| Crystal | Symmetry | Case | Functional | Remark | DOS within ~0.2 eV of E_F [states/eV per atom] |
|---|---|---|---|---|---|
| Sr-Au-Zn compound SrAuZn₃ | I4mm, tetragonal | (100)-oriented surface, 6.4 Å film | DFT (r2SCAN) | doubtful | 0.500 |
| barium yttrium bismuth sulfide (Ba₂Y₂Bi₂S) | I4/mmm, tetragonal | (100)-oriented surface, 10.3 Å film | DFT (PBEsol) | - | 1.085 |
| Pd8SbP2 | C2/m | (100) surface, 7.1 Å film | DFT (PBEsol) | doubtful: this method may have relaxed the cell to another structure than the given one | 0.511 |
| barium palladium phosphide (BaPdP) | P6̄m2, hexagonal | (112̄0)-oriented surface, 6.2 Å film | optPBE-vdW | - | 0.991 |